## Pt4S3Se5 (P3m1), P substituting for S (site 1 of 3), 1 in 9
r²SCAN+D3(BJ) results
energy of substitution: 0.3 eV

## tetragonal SnSiO4 (P-42_1m, No. 113), point defect Nb_Sn, sublattice concentration 1/4
PBE results
remark: doubtful: it includes the strain energy of another functional's geometry
energy of substitution: -2.5 eV

## layered LiTiO2, point defect Al_Li, sublattice concentration 1/7
PET-OMat-S (machine-learned potential) results
energy of substitution: 0.9 eV

## rhombohedral MgInAlO4 (R3m, No. 160), point defect Hg_Al, sublattice concentration 1/4
r2SCAN results
remark: doubtful
energy of substitution: 8.8 eV

## rhombohedral InGaAl2O6 (R3, No. 146), point defect Pb_Al (site 2 of 2), sublattice concentration 1/8
MACE-MPA-0+D3(BJ) (machine-learned potential) results
energy of substitution: 6.7 eV

## YScGaN3 (P3m1), Zn substituting for Ga, 1 in 4
PBE results
remark: doubtful: it includes the strain energy of another functional's geometry
energy of substitution: 1.4 eV

## trigonal tin nitride (Sn3N4) (P31c, No. 159), point defect Ce_Sn (site 1 of 2), sublattice concentration 1/12
SevenNet-0+D3(BJ) (machine-learned potential) results
energy of substitution: -3.0 eV

## orthorhombic GaAl5As6 (Pmm2, No. 25), point defect Si_As (site 2 of 4), sublattice concentration 1/12
PBE+D3(BJ) results
remark: doubtful: it includes the strain energy of another functional's geometry
energy of substitution: 1.8 eV

## Chevrel-phase lanthanum molybdenum sulfide, point defect Cl_S (4-fold site), sublattice concentration 1/16
PBE results
energy of substitution: 0.3 eV

## tetragonal YCo2Ge2 (I4/mmm, No. 139), point defect Fe_Co, sublattice concentration 1/10
LAK results
remark: doubtful: it includes the strain energy of another functional's geometry
energy of substitution: 0.8 eV

## cubic aluminum nitride (AlN) (Fm-3m, No. 225), point defect In_Al, sublattice concentration 1/16
PBE+D2 results
remark: doubtful: it includes the strain energy of another functional's geometry
energy of substitution: 5.3 eV

## rhombohedral Zn2STe (R3m, No. 160), point defect Cl_S, sublattice concentration 1/7
LDA results
remark: doubtful: it includes the strain energy of another functional's geometry
energy of substitution: 1.0 eV

## skippenite (Bi2Se2Te) (R-3m, No. 166), point defect Sb_Te, sublattice concentration 1/7
PBE+D3(BJ) results
energy of substitution: 1.3 eV

## CdCl2 (P-4m2), In substituting for Cd, 1 in 8
PBE+D3(BJ) results
energy of substitution: 0.9 eV

## rhombohedral GeSi3 (R3m, No. 160), point defect As_Ge, sublattice concentration 1/7
PET-OMAD-S (machine-learned potential) results
energy of substitution: 0.3 eV

## TiNbRu4Al2 (P4/mmm), Si substituting for Al (site 1 of 2), 1 in 8
PET-OMat-S (machine-learned potential) results
energy of substitution: -0.5 eV

## cubic triiron aluminide (Fe3Al) (Fm-3m, No. 225), point defect In_Al, sublattice concentration 1/8
MACE-MPA-0 (machine-learned potential) results
energy of substitution: 1.6 eV

## rhombohedral AlCu (R-3m, No. 166), point defect Zn_Al, sublattice concentration 1/16
PBEsol results
energy of substitution: 0.2 eV

## rhombohedral ScInO3 (R32, No. 155), point defect Ge_In, sublattice concentration 1/8
MACE-MPA-0 (machine-learned potential) results
energy of substitution: 0.3 eV

## orthorhombic niobium phosphide (NbP) (Imm2, No. 44), point defect Si_P (site 1 of 2), +0.75% biaxial strain in the (100) plane, 1/18 doping
PBEsol results
energy of substitution: 1.5 eV

## monoclinic WMo2 (C2/m, No. 12), point defect Pb_Mo (next to 4 Mo and 4 W), sublattice concentration 1/24
LDA results
remark: doubtful: it includes the strain energy of another functional's geometry
energy of substitution: 2.8 eV

## Ga2SeS (P63mc), As substituting for S, under -1.5% of biaxial strain in the (0001) plane, 1 in 8
PBE+D3(BJ) results
energy of substitution: 2.0 eV

## Sn2S3Se (Imm2), As substituting for Se, 1 in 4
MACE-MPA-0+D3(BJ) (machine-learned potential) results
energy of substitution: 1.4 eV

## rhombohedral InGa2AlO6 (R3, No. 146), point defect Hg_Al, sublattice concentration 1/4
PBE results
energy of substitution: 8.7 eV